| Formula | Space group | System | Functional | Remark | Result |
|---|---|---|---|---|---|
| TaWMo2Si8(010) slab | Cmm2 | 3.9 Å thick film | PBEsol | - | N(E) within ~0.2 eV of E_F 1.120 states/eV per atom |
| TiWAl4(010) slab | Amm2 | 7.7 Å thick film | r2SCAN+SOC | - | N(E) within ~0.2 eV of E_F 0.658 states/eV per atom |
| WPb2(0001) slab | P6_222 | 5.1 Å thick film | PBE | - | N(E) within ~0.2 eV of E_F 1.044 states/eV per atom |
| Ti2MoAl | Fm-3m | (110) surface, 8.9 Å film | PBE | - | N(E) within ~0.2 eV of E_F 1.010 states/eV per atom |
| AuCu3-type YSn3(111) slab | - | 10.7 Å thick film | LDA | doubtful | N(E) within ~0.2 eV of E_F 0.456 states/eV per atom |
| RuIr5 | C2/m | - | r2SCAN | - | N(E) within ~0.2 eV of E_F 0.784 states/eV per atom |
| LiPd | P-6m2 | - | PBEsol | - | N(E) within ~0.2 eV of E_F 0.324 states/eV per atom; mean Fermi velocity ⟨v_F⟩ 7.491 10⁵ m/s |
| ZrNbCN | R3m | (11-20) surface, 4.8 Å film | PBEsol | doubtful | N(E) within ~0.2 eV of E_F 0.444 states/eV per atom |
| YCo2B2 | I4/mmm | (101) surface, 10.0 Å film | PBE | - | N(E) within ~0.2 eV of E_F 0.489 states/eV per atom |
| TaW2(10-10) slab | P-3m1 | 11.8 Å thick film | r2SCAN | - | N(E) within ~0.2 eV of E_F 0.635 states/eV per atom |
| NiCu2 | C2/m | - | PBEsol | - | N(E) within ~0.2 eV of E_F 0.598 states/eV per atom |
| NiAs-type nickel(II) sulfide(10-10) slab | - | 11.9 Å thick film | PBE | - | N(E) within ~0.2 eV of E_F 0.728 states/eV per atom |
| ThSb2 (thorium diantimonide) | P4/nmm | - | r2SCAN | - | N(E) within ~0.2 eV of E_F 0.372 states/eV per atom |
| Ag3Sb | Pmmn | (100) surface, 4.9 Å film | PBE | - | N(E) within ~0.2 eV of E_F 0.210 states/eV per atom |
| MnPt3 | - | (111) film, about 9 Å thick, with Mo for the outermost Mn | PBEsol | - | N(E) within ~0.2 eV of E_F 0.793 states/eV per atom; spin polarization P close to the Fermi level 12.59 %; largest single-site spin moment (m_max) 3.838 Bohr magnetons |
| TaMoN2 | P-3m1 | (10-10) surface, 10.0 Å film | PBE | - | N(E) within ~0.2 eV of E_F 0.421 states/eV per atom |